Simulation summary

[DFT-r2SCAN] Ca4N3Zr [P2_1/m, monoclinic]: E_f = -1.17 eV per atom
[r2SCAN+rVV10] In2P4SnZn [Pmn2_1, orthorhombic]: modulus of rigidity = 38 GPa, elastic modulus (E) = 96 GPa
[DFT-r2SCAN] AlLiSi5 [Cmc2_1, orthorhombic]: total magnetic moment per atom = 0.00 μB/atom
[r2SCAN with the coupling to phonons] N5Ti4 [I4/m, tetragonal], spin-orbit: if heavy: Sommerfeld coefficient γ (r2SCAN, SOC-corrected where applicable) = 9.39 mJ/(mol K²)
[DFT-r2SCAN] CsInSb4 [Fdd2, orthorhombic]: calculated band gap = 0.55 eV
[DFT-r2SCAN] FeP8Ru [P-1, triclinic]: calculated band gap = 0.92 eV
[r2SCANh] Ag2MgS4Si [I-4, tetragonal]: calculated band gap = 2.93 eV
[DFT-r2SCAN] Ag2Mg5Sb4 [P-42m, tetragonal]: density = 4.66 g cm⁻³, ΔE vs. competing phases = 33 meV atom⁻¹, E_coh = 2.58 eV per atom
[r2SCAN+rVV10] LiS7Zr4 [P-3m1, trigonal]: density = 4.10 g cm⁻³, ΔE vs. competing phases = 68 meV atom⁻¹, E_coh = 5.70 eV per atom, density of states at the Fermi energy = 0.37 per eV per atom
[DFT-r2SCAN] Ti8Ta5N15 [P-1]: spectral width of the hyperbolic region = 0.00 eV, chroma in the L*a*b* color space = 36, L* value = 81, colour coordinate a* = 0.00, b* = 36, minimum plasma energy over polarizations = 2.31 eV
[r2SCAN+rVV10] Cl12Cs3In5 [Im-3m, cubic], (321) surface plane (remark: perhaps lowered by a distortion): surface energy σ = 0.11 J/m2
[DFT-r2SCAN] C3SiV4 [P6_3/mmc, hexagonal]: cell volume per atom = 10.1 Å³ per atom